vacancy-ordered double perovskite K2PtBr6, S at the Br position, 1 out of 24 by LDA → unit-cell parameter a 9.964 Å, mean shortest interatomic distance from the doping site 2.278 Å, relative change in volume per atom -0.831 %